Formula  Space group  Functional  Volume [Å³/atom]
KLiCdS2  P3m1  PET-MAD-S 1.6 (machine-learned potential)  23.3